When Sn3ZnTe4 (R-3m) is calculated with HSE06, the E_form is -0.26 eV atom⁻¹.

We ran PBEsol on RuAlO3 (R-3) and found that its E_form is -1.83 eV atom⁻¹.

We ran MACE-MPA-0 (machine-learned potential) on ZrGe2Si3N8 (Pm) and found that its E_form is -0.75 eV atom⁻¹.

We ran rev-vdW-DF2 on TiMoInC (P6_3mc) (remark: doubtful: it includes the strain energy of another functional's geometry) and found that its E_form is -0.45 eV atom⁻¹.

We ran HSE06 on CuAgAl2S3Te (Pm) and found that its E_form is -0.71 eV atom⁻¹.

We ran PET-OMat-S (machine-learned potential) on La2Cd6SiGe (Amm2) and found that its E_form is -0.35 eV atom⁻¹.

We ran r2SCAN on Co3Zn2Sn (P-3m1) and found that its E_form is 0.09 eV atom⁻¹.

When In2SbAs (P-4m2) is calculated with PBEsol+D3(BJ) (remark: doubtful: it includes the strain energy of another functional's geometry), the E_form is -0.03 eV atom⁻¹.

When TiIr2 (Cmcm) is calculated with SevenNet-0 (machine-learned potential) (remark: doubtful: it relaxed to a cell whose proportions differ from the given one's by over 8%), the E_form is -0.74 eV atom⁻¹.

We ran MS0 on Pb2Cd6Se7S (Cm) (remark: doubtful: it includes the strain energy of another functional's geometry) and found that its E_form is -0.47 eV atom⁻¹.

When WTa3Te8 (P-6m2) is calculated with rev-vdW-DF2, the E_form is -0.24 eV atom⁻¹.

When Ga2Se2S (R3m) is calculated with vdW-DF-cx (remark: doubtful: the cells may differ in a second way, such as a distortion that only some of them made, so their differences needn't come from the stated change), the E_form is -0.61 eV atom⁻¹.

We ran LAK on InAlS2 (Cm) (remark: doubtful: it includes the strain energy of another functional's geometry) and found that its E_form is -1.05 eV atom⁻¹.

We ran r2SCAN on GdNb2Al4 (I4/mmm) and found that its E_form is -0.45 eV atom⁻¹.

When CrV2WN4 (P-6m2) is calculated with SOGGA, the E_form is -0.99 eV atom⁻¹.

We ran PET-MAD-S 1.6 (machine-learned potential) on Ge2Sn7C3 (Cm) and found that its E_form is 0.61 eV atom⁻¹.